| Compound | Case | Theory | Remark | Biaxial strain of the α-In2Se3-type Ga2Te3 layer [%] | Magnitude of the electrostatic potential step across a lone α-In2Se3-type Ga2Te3 layer on this lattice [V] | Biaxial strain of the GaS layer [%] |
|---|---|---|---|---|---|---|
| van der Waals heterostructure of monolayer GaS on polar monolayer Ga₂Te₃ (α-In₂Se₃ structure) | 2×2 on √3×√3 cells, rotated by 30°, the polar layer strained to fit | r2SCAN+rVV10 | not checked against measurements | 0.89 | 0.858 | 0.00 |